DFT results

Formula	System	Method	Remark	Vertical detachment energy (VDE) of the anion [eV]
gaseous MnCp(CO)2(CNMe)	name: dicarbonyl(cyclopentadienyl)(methyl isocyanide)manganese	B2GP-PLYP-D3(BJ)//ωB97X-D3(BJ)	not checked against measurements; spin-contaminated; the ion is at best metastable	0.51